1. FeB(010) surface [Cmcm], Fe termination above B: r2SCAN average surface stress (f_xx + f_yy)/2 (positive in tension) 1.7 N/m